Simulation summary

1. orthorhombic (Pca2_1) Hf0.5Zr0.5O2(001) ferroelectric capacitor with W(110) electrodes at zero bias, abrupt-interface single-domain slab with 8 cation planes, ordered cation arrangement, film lattice imposed in plane on bcc W, zero of polarization at cubic fluorite, 1/6 O inserted at the top interface per topmost cation, P toward the bottom electrode: r2SCAN+rVV10 (remark: not checked against measurements; includes any change in the interface's reconstruction) oxidation energy of the stoichiometric interface (relative to O2 at 0 K, uncorrected) -4.16 eV per O added
2. a shorted capacitor of polar (Pca21) Hf0.5Zr0.5O2 (001) between Mo(110) electrodes, 8 cation planes thick, ordered alloy, bcc Mo strained to fit the film, abrupt single-domain model, polarization counted from cubic fluorite, with 1/2 O added for each outermost cation at its top interface, polarized away from the top interface: RPBE on r2SCAN+rVV10 geometries (remark: not checked against measurements; includes any change in the interface's reconstruction) oxidation energy of the stoichiometric interface (relative to O2 at 0 K, uncorrected) -3.48 eV per O added
3. (001)-oriented polar orthorhombic Hf0.5Zr0.5O2 (space group Pca2_1) between short-circuited titanium-terminated TiN(111) electrodes, 8 cation planes thick, ordered alloy, rock-salt TiN strained to fit the film, abrupt single-domain model, polarization counted from cubic fluorite, with 1 O added for each outermost cation at its top interface, polarized toward the top interface: PBEsol on r2SCAN+rVV10 geometries (remark: not checked against measurements; the reference film became distorted at an interface; includes any change in the interface's reconstruction) oxidation energy of the stoichiometric interface (relative to O2 at 0 K, uncorrected) -4.95 eV per O added
4. orthorhombic (Pca2_1) Hf0.5Zr0.5O2(111) ferroelectric capacitor with Ru(0001) electrodes at zero bias, t_FE = 6 cation layers, ordered cations, hcp-Ru strained to the FE lattice, abrupt monodomain model, P vs. cubic fluorite, 1/2 extra O per outermost cation at the FE/top electrode interface, P_down state: PBEsol with a finer k-mesh on r2SCAN+rVV10 geometries (remark: not checked against measurements; includes any change in the interface's reconstruction) oxidation energy of the stoichiometric interface (relative to O2 at 0 K, uncorrected) -2.32 eV per O added